Computed values

rev-vdW-DF2 predicts that the Langmuir–Hinshelwood step N(CH3)2* + CH3OH* → HN(CH3)2* + CH3O* on Mo(321) has a O-H distance in the transition state (breaking bond) of 1.01 Å, a N-H distance in the transition state (forming bond) of 1.91 Å, a magnitude of the transition state's imaginary frequency (rigid slab) of 65 cm-1, a net Bader charge on the adsorbate in the transition state of -0.52 e and a zero-point correction to the forward barrier of -0.01 eV.

rev-vdW-DF2 gives the reaction CH3OH* → CH3O* + H* on Ru(0001) precovered with 1.3 PhEt per nm² (1.59 nm² cell, PhEt: ethylbenzene) a O-H distance in the transition state (breaking bond) of 1.41 Å, a magnitude of the transition state's imaginary frequency (rigid slab) of 1151 cm-1, a net Bader charge on the adsorbate in the transition state of -0.40 e and a zero-point correction to the forward barrier of -0.23 eV.

rev-vdW-DF2 gives H abstraction from CH3OH* by Me-amd* yielding CH3O* and HMe-amd* on the (111) surface of rhodium (HMe-amd: N,N'-dimethylacetamidine, Me-amd: N,N'-dimethylacetamidinate) a O-H distance in the transition state (breaking bond) of 1.20 Å, a N-H distance in the transition state (forming bond) of 1.33 Å, a magnitude of the transition state's imaginary frequency (rigid slab) of 930 cm-1, a net Bader charge on the adsorbate in the transition state of -0.55 e and a zero-point correction to the forward barrier of -0.13 eV.

rev-vdW-DF2 predicts that fluorine-assisted abstraction H2O* + F* → HF* + OH* on Ir(111) precovered with 13.6 F per nm² (periodic surface cell of 1.03 square nanometres) (remark: the barrier may be too low, as DFT didn't follow the whole path) has a O-H distance in the transition state (breaking bond) of 1.93 Å, a H-F distance in the transition state (forming bond) of 0.98 Å, a magnitude of the transition state's imaginary frequency (rigid slab) of 511 cm-1, a net Bader charge on the adsorbate in the transition state of -0.14 e and a zero-point correction to the forward barrier of -0.08 eV.